First-principles data

NbMoO5 (space group #129), nitrogen substituting for oxygen (N_O) (next to 1 Nb), site fraction 1/20 | HSE06 hybrid DFT | density of states N(E) averaged over approximately EF ± 0.4 eV: 0.159 states/eV per atom
MgCuAgTiS4 (space group I-4) | AM05 | bulk modulus: 70 GPa
SiAsS, neutral vacancy on the arsenic sublattice (V_As) in a sheet, periodic cell with 36 atoms | DFT (PBEsol) | E_vac − EF: 4.8 eV
(1 1 0) Ti4WCo3 surface (space group #123), film thickness 6.4 Å | r2SCAN meta-GGA | E_vac − EF: 4.4 eV
(1 1 0) RuCoNi surface (space group #107), film thickness 10.8 Å | DFT (PBEsol) (remark: doubtful) | total magnetic moment per atom: 0.5 Bohr magnetons per atom
FeRu2B3 (space group R32) | HSE06 hybrid DFT | calculated band-gap energy: 0.0 eV
TiWMo2Co12 (space group P-6m2), Ta substituting for Mo, 1 in 6 | r2SCAN+rVV10+SOC | density of states N(E) averaged over approximately EF ± 0.4 eV: 0.835 states/eV per atom
Nb6PtAl (space group Pm-3), Sn substituting for Al, 1 in 4 | HSE06 hybrid DFT | substitutional energy: 0.3 eV